Computed values

[G0W0@ωB97X-D3(BJ)//ωB97X-D3(BJ)] gaseous SiHFI2, name: fluorodiiodosilane: EB of occupied level 1 (numbered from the HOMO, degenerate levels grouped) = 10.0 eV, EB of occupied level 2 (numbered from the HOMO, degenerate levels grouped) = 10.5 eV, EB of occupied level 3 (numbered from the HOMO, degenerate levels grouped) = 10.9 eV, EB of occupied level 4 (numbered from the HOMO, degenerate levels grouped) = 12.1 eV, EB of occupied level 5 (numbered from the HOMO, degenerate levels grouped) = 12.9 eV, EB of occupied level 6 (numbered from the HOMO, degenerate levels grouped) = 15.8 eV
[RPBE//rev-vdW-DF2] decomposition CH2NCCH* → CHCN* + CH2* on CuAl(001) in its η2 phase (Al/Cu-terminated, axes b < c < a) (remark: not checked against measurements): reaction energy at infinite separation of the adsorbed species = -0.51 eV
[rev-vdW-DF2] α-cristobalite SiO2(101) with 4.9 single silanols per nm², band of the symmetric C-H stretch of CH3 bonded to N (6 modes per cell) at the reacting site after the step B-O-H* + Hf(NMe2)4 → B-O-Hf(NMe2)3* + HNMe2 (earlier: BCl3 binds at O-H and loses Cl as HCl, then H2O replaces the grafted group's Cl with OH, releasing HCl (twice)), 1.6 nm² cell (remark: not checked against measurements; the product may have lower forms): out-of-plane IR intensity per cell = 180 km/mol
[r²SCAN ΔSCF on r²SCAN+rVV10 geometries] bare GaAs(110), surface Ga atom (bonded to 3 As, and to N of the adsorbate; 0.1 Å above the adsorbate-free surface's top heavy atom) beside the adsorbed product of the step SiH3(NiPr2) → SiH3* + NiPr2*, coverage 0.74 per nm² (remark: its lab check passed, but had no case like this; the product may have lower forms): Ga 2p3/2 binding energy shift relative to the substrate peak = -0.21 eV, Ga 2p3/2 initial-state shift vs. the substrate line = -0.55 eV, final-state term of ΔEB(Ga 2p3/2) relative to the substrate peak = 0.34 eV